Computed values

[B2GP-PLYP-D3(BJ)//ωB97X-D3(BJ)] gas-phase Br⁺ formation via e⁻ + AgBr → Ag + Br⁺ + 2e⁻ (remark: not checked against measurements; includes a large, rough spin-orbit shift): E_th (thermochemical, 0 K) = 14.41 eV
[PBE0-D3(BJ)//ωB97X-D3(BJ)] the gas-phase dissociative electron attachment e⁻ + Rh(acac)2 → Rh(acac) + acac⁻, acac: acetylacetonato (remark: not checked against measurements; a ground state's spin is unsure): E_th (thermochemical, 0 K) = 1.34 eV
[CCSD(T)//ωB97X-D3(BJ)] the gas-phase dissociative ionization e⁻ + P(OMe)3 → P(OMe)2 + OCH3⁺ (rearranged) + 2 e⁻ (remark: not checked against measurements): E_th (thermochemical, 0 K) = 11.17 eV
[ωB97M-V//ωB97X-D3(BJ)] dissociative ionization of gaseous XeF₂ into XeF + F⁺ + 2 e⁻ by electron impact (remark: not checked against measurements): E_th (thermochemical, 0 K) = 19.65 eV
[ωB97M-V//ωB97X-D3(BJ)] gas-phase dissociative ionization e⁻ + InCl2(dmp) → InCl2 + dmp⁺ (rearranged) + 2 e⁻, dmp: 3-dimethylaminopropyl (remark: not checked against measurements): E_th (thermochemical, 0 K) = 8.52 eV
[r2SCAN-D4//ωB97X-D3(BJ)] gas-phase dissociative electron attachment e⁻ + PCl2(NHtBu) → PCl2⁻ + NHtBu (remark: not checked against measurements): E_th (thermochemical, 0 K) = 1.61 eV
[PBE0-D3(BJ)//ωB97X-D3(BJ)] gas-phase dissociative electron attachment e⁻ + PdCp(allyl) → Pd(allyl)⁻ (rearranged) + Cp (remark: not checked against measurements): E_th (thermochemical, 0 K) = 2.20 eV
[B2GP-PLYP-D3(BJ)//ωB97X-D3(BJ)] non-resonant production of the fragment ion pair Mg⁺ + OAc⁻ by electron impact on gaseous Mg(OAc) (remark: not checked against measurements): E_th (thermochemical, 0 K) = 8.01 eV
[ωB97M-V//ωB97X-D3(BJ)] gas-phase DI channel e⁻ + CHClI₂ → 2e⁻ + CClI₂⁺ + H: E_th (thermochemical, 0 K) = 11.54 eV
[r2SCAN-D4//ωB97X-D3(BJ)] gas-phase dissociative electron attachment e⁻ + RhCp(OH2) → RhCp⁻ + H2O (remark: not checked against measurements): E_th (thermochemical, 0 K) = -0.10 eV
[CCSD(T)//ωB97X-D3(BJ)] gas-phase ion-pair formation e⁻ + 2-C4F6 → CF3CC⁻ + CF3⁺ + e⁻, parent molecule: hexafluoro-2-butyne (remark: not checked against measurements): E_th (thermochemical, 0 K) = 10.37 eV
[ωB97M-V//ωB97X-D3(BJ)] dissociative (e,2e) ionization of gas-phase Sn(OH)₂ to OH⁺ and neutral Sn(OH) (remark: not checked against measurements): E_th (thermochemical, 0 K) = 17.06 eV
[CCSD(T)//ωB97X-D3(BJ)] gas-phase ion-pair dissociation e⁻ + RuH₂F₂ → RuHF₂⁺ + H⁻ + e⁻ (remark: not checked against measurements): E_th (thermochemical, 0 K) = 12.34 eV
[ωB97M-V//ωB97X-D3(BJ)] gas-phase dissociative ionization e⁻ + AlMe2(Me-amd) → AlMe(Me-amd)⁺ + CH3 + 2 e⁻, Me-amd: N,N'-dimethylacetamidinato (remark: not checked against measurements): E_th (thermochemical, 0 K) = 8.53 eV
[PBE0-D3(BJ)//ωB97X-D3(BJ)] dissociative ionization of gaseous SiH₂(CF₃) into SiH(CF₃) + H⁺ + 2 e⁻ by electron impact (remark: not checked against measurements): E_th (thermochemical, 0 K) = 16.56 eV
[B2GP-PLYP-D3(BJ)//ωB97X-D3(BJ)] gas-phase DEA pathway from PdO(OH) to the fragment anion OH⁻ and its neutral counterpart PdO (remark: not checked against measurements): E_th (thermochemical, 0 K) = 0.95 eV
[CCSD(T)//ωB97X-D3(BJ)] the gas-phase dissociative electron attachment e⁻ + TaHF → TaF⁻ + H (remark: not checked against measurements; a ground state's spin is unsure): E_th (thermochemical, 0 K) = 2.08 eV
[CCSD(T)//ωB97X-D3(BJ)] gas-phase dissociative ionization e⁻ + SnMe3I → SnMe3⁺ + I + 2 e⁻ (remark: not checked against measurements): E_th (thermochemical, 0 K) = 9.40 eV
[ωB97M-V//ωB97X-D3(BJ)] gas-phase ion-pair formation e⁻ + WO2Me → WO2⁻ + CH3⁺ + e⁻ (remark: not checked against measurements): E_th (thermochemical, 0 K) = 10.97 eV
[PBE0-D3(BJ)//ωB97X-D3(BJ)] gas-phase dissociative ionization e⁻ + TeH(NEtMe) → TeH⁺ + NEtMe + 2 e⁻ (remark: not checked against measurements): E_th (thermochemical, 0 K) = 10.63 eV
[PBE0-D3(BJ)//ωB97X-D3(BJ)] gas-phase dissociative electron attachment e⁻ + MoCp2(NH2)2 → MoCp(NH2)2⁻ + Cp (remark: not checked against measurements; a ground state's spin is unsure): E_th (thermochemical, 0 K) = 1.94 eV
[r2SCAN-D4//ωB97X-D3(BJ)] gas-phase dissociative electron attachment e⁻ + HfCl3(OMe) → HfCl3 + OCH3⁻ (remark: not checked against measurements): E_th (thermochemical, 0 K) = 3.80 eV
[PBE0-D3(BJ)//ωB97X-D3(BJ)] the gas-phase dissociative electron attachment e⁻ + AlMe(CF3) → Al(CF3) + CH3⁻ (remark: not checked against measurements): E_th (thermochemical, 0 K) = 2.03 eV
[B2GP-PLYP-D3(BJ)//ωB97X-D3(BJ)] gas-phase ion-pair dissociation e⁻ + MoOBr₂ → MoOBr⁺ + Br⁻ + e⁻ (remark: not checked against measurements): E_th (thermochemical, 0 K) = 8.75 eV